First-principles data

| crystal | space group | method | remark | formation energy [eV atom⁻¹] | expt. |
|---|---|---|---|---|---|
| ScPb₂BiO₆ | Fm-3m | PBE | - | -1.55 | - |
| Hg₂Be₃S₄Se | R3m | PET-MAD-S 1.6 (machine-learned potential) | - | -0.65 | - |
| spinel Co₂TiO₄ | Fd-3m | WC | doubtful: it includes the strain energy of another functional's geometry | -1.80 | formation enthalpy = -1447 kJ/mol (298 K) |
| Cs₄MnNi₃F₁₂ | R-3m | PBE+U | - | -2.73 | - |
| Mg₂AuSn | F-43m | r2SCAN | - | -0.09 | - |
| CuAgCl2 | P4/mmm | rev-vdW-DF2 | - | -0.39 | - |
| ordered In₀.₅Ga₀.₅ | C2/m | PBE | - | 0.04 | - |
| SnGeSe2 | Cmc21 | LDA | doubtful: it includes the strain energy of another functional's geometry | -0.29 | - |
| Sc₂CdSnO₆ | P-6m2 | PBEsol | - | -2.29 | - |
| Ni2InGaO5 | P63/mmc | PBE+U | - | -1.45 | - |
| Li₂ZrMoO₆ | R-3 | LDA | - | -2.82 | - |
| MgZnSiSe₄ | C2/m | SevenNet-0 (machine-learned potential) | - | -0.54 | - |